Simulation summary

orthorhombic TaWAs2 (Pmn2_1)
functional: vdW-DF2
remark: doubtful: it includes the strain energy of another functional's geometry
alloy formation enthalpy from the Pnma parent compounds WAs and TaAs: -28.06 meV per atom